Computed values

Calculations on V6AlGa [Amm2] (on the lattice of Ta6AlGa) with PBEsol yield a reflectance at 589 nm of 59.74 %, a refractive index at 589 nm of 4.011, an extinction coefficient at 589 nm of 3.839, a refractive index at 193 nm of 0.974 and an extinction coefficient at 193 nm of 2.341.

With r2SCAN, we obtain for ordered YHf0.5Zr0.5Zn6 [P-6m2, No. 187] a reflectance at 589 nm of 57.42 %, a refractive index at 589 nm of 2.226, an extinction coefficient at 589 nm of 3.241, a refractive index at 193 nm of 1.434 and an extinction coefficient at 193 nm of 2.379.

Calculations on Hf2ZrN2 [R3m, No. 160] (at 5 GPa) with LAK yield a reflectance at 589 nm of 48.11 %, a refractive index at 589 nm of 2.695, an extinction coefficient at 589 nm of 2.669, a refractive index at 193 nm of 2.447 and an extinction coefficient at 193 nm of 1.438.

With r2SCAN+rVV10, we obtain for Hf2V6SiGe3 [C2] a reflectance at 589 nm of 54.86 %, a refractive index at 589 nm of 3.308, a refractive index at 193 nm of 1.966 and an extinction coefficient at 193 nm of 2.287.